DFT results

When Cu5Al3 (space group Cmmm) is calculated with PBEsol, the formation enthalpy is -0.21 eV per atom.
When FeHfF6 (space group R-3m, no. 166) is calculated with MS-PBEl (remark: doubtful: it includes the strain energy of another functional's geometry), the formation enthalpy is -3.04 eV per atom.
We ran PBEsol on ZrTi2Pd3Zn6 (space group Imm2, no. 44) and found that its formation enthalpy is -0.44 eV per atom.
When FeSnSi (space group I4/mmm) is calculated with AM05 (remark: doubtful: it includes the strain energy of another functional's geometry), the formation enthalpy is -0.19 eV per atom.
When Sn2Ge2Se2STe (space group Pm, no. 6) is calculated with r2SCAN+rVV10, the formation enthalpy is -0.28 eV per atom.
When Mg2NiGa3 (space group Pmm2, no. 25) is calculated with rMS-RPBEl (remark: doubtful: it includes the strain energy of another functional's geometry), the formation enthalpy is -0.21 eV per atom.
When K2NaAs (space group F-43m) is calculated with WC, the formation enthalpy is -0.32 eV per atom.
We ran vdW-DF-cx on HfNb2Se6 (space group P-31m, no. 162) and found that its formation enthalpy is -0.97 eV per atom.
We ran BLYP on VMn2Al (space group Fm-3m, no. 225) (remark: doubtful: it includes the strain energy of another functional's geometry) and found that its formation enthalpy is -0.28 eV per atom.
When CaCdAg4S4 (space group C2/m, no. 12) is calculated with LDA, the formation enthalpy is -0.68 eV per atom.
When AcLaTl2S4 (space group P2/m, no. 10) is calculated with PBEsol, the formation enthalpy is -1.49 eV per atom.
We ran AM05 on SrBa2Br5Cl (space group Cm, no. 8) (remark: doubtful: it includes the strain energy of another functional's geometry) and found that its formation enthalpy is -2.28 eV per atom.
When Ag2CdSiSe3Te (space group Cm, no. 8) is calculated with optB88-vdW (remark: doubtful: it includes the strain energy of another functional's geometry), the formation enthalpy is -0.26 eV per atom.
When LaCuAl5 (space group P4/mmm) is calculated with PET-OMAD-S (machine-learned potential), the formation enthalpy is -0.19 eV per atom.
When HfWTi2C4 (space group R3m) is calculated with HSE06, the formation enthalpy is -0.75 eV per atom.
We ran r2SCAN on Ag2HgSiS4 (space group Pmn2_1, no. 31) and found that its formation enthalpy is -0.45 eV per atom.
When Lu2TeS (space group R-3m, no. 166) is calculated with SevenNet-l3i5 (machine-learned potential), the formation enthalpy is -1.54 eV per atom.
When Co4AlInGaGe (space group Pmm2, no. 25) is calculated with PET-OMat-S (machine-learned potential), the formation enthalpy is -0.16 eV per atom.
When Y4AuZn (space group P4/mmm, no. 123) is calculated with r2SCAN+D3(BJ)+SOC, the formation enthalpy is -0.42 eV per atom.
We ran r2SCAN on Cs2PdClBr3 (space group Amm2, no. 38) and found that its formation enthalpy is -1.54 eV per atom.
We ran r2SCAN+rVV10 on Ti3Se4Te2 (space group P3m1) (remark: doubtful: it includes the strain energy of another functional's geometry) and found that its formation enthalpy is -1.15 eV per atom.
When CuPdZnGa (space group F-43m, no. 216) is calculated with PBEsol, the formation enthalpy is -0.35 eV per atom.
We ran HSE06 on ZrGaSi (space group P-6m2, no. 187) and found that its formation enthalpy is -0.37 eV per atom.
When Cs2SrF4 (space group I4/mmm, no. 139) is calculated with HSE06, the formation enthalpy is -3.29 eV per atom.
When WIr2 (space group Cmcm, no. 63) is calculated with r2SCAN-L (remark: doubtful: it includes the strain energy of another functional's geometry), the formation enthalpy is -0.27 eV per atom.
We ran vdW-DF-C09 on Si3Ge5 (space group R3m, no. 160) and found that its formation enthalpy is 0.02 eV per atom.
When YGaF6 (space group Fm-3m, no. 225) is calculated with PET-MAD-S 1.6+D3(BJ) (machine-learned potential), the formation enthalpy is -3.67 eV per atom.
We ran LDA on CuInAg (space group P21/m) (remark: doubtful: it includes the strain energy of another functional's geometry) and found that its formation enthalpy is 0.04 eV per atom.
We ran mBEEF on Ta2WRu2 (space group I4mm, no. 107) (remark: doubtful: it includes the strain energy of another functional's geometry) and found that its formation enthalpy is -0.10 eV per atom.
We ran optB86b-vdW on P2Te5 (space group C2/m, no. 12) (remark: doubtful: it includes the strain energy of another functional's geometry) and found that its formation enthalpy is 0.14 eV per atom.
When Ba2Li3Ge (space group R-3m) is calculated with SCAN+rVV10 (remark: doubtful: it relaxed to a cell whose proportions differ from the given one's by over 8%), the formation enthalpy is -0.14 eV per atom.
When CsRb2TlCl6 (space group R3) is calculated with PBEsol, the formation enthalpy is -1.53 eV per atom.